First-principles data

At the PBEsol level, Ca2TeCl2 in P-3m1 shows a shear modulus (Hill average) of 15.95 GPa, a Young's modulus (Hill average) of 42.02 GPa, an elastic constant C11 of 63.19 GPa, an elastic constant C12 of 29.38 GPa and an elastic constant C13 of 34.64 GPa.
According to PET-OMat-S (machine-learned potential), Ti4Mn16Al3Ga in P-43m has a shear modulus (Hill average) of 67.13 GPa, a Young's modulus (Hill average) of 179.8 GPa, a highest zone-centre vibration of the computed cell of 382.1 cm⁻¹, an energy of mixing from TiMn4Al and TiMn4Ga in the F-43m structure of -0.467 meV/atom, a Poisson's ratio (Hill average) of 0.339 and a longitudinal speed of sound in a polycrystal of 6.354 km/s.
According to PET-MAD-S 1.6 (machine-learned potential), ZnCd3Ge2Pb2As8 in C2 has a shear modulus (Hill average) of 25.29 GPa, a Young's modulus (Hill average) of 66.03 GPa, a highest zone-centre vibration of the computed cell of 257.6 cm⁻¹, an energy of mixing from Zn2GePbAs4 and Cd2GePbAs4 in the I-42m structure of 4.966 meV/atom, a Poisson's ratio (Hill average) of 0.305 and a longitudinal speed of sound in a polycrystal of 3.859 km/s.
At the PET-OMAD-S (machine-learned potential) level, Cs2AuCuSeS in P1 shows a shear modulus (Hill average) of 6.13 GPa, a Young's modulus (Hill average) of 16.25 GPa, a Poisson's ratio (Hill average) of 0.325, a longitudinal speed of sound in a polycrystal of 2.178 km/s, a transverse speed of sound in a polycrystal of 1.108 km/s and an elastic Debye temperature of 112.7 K.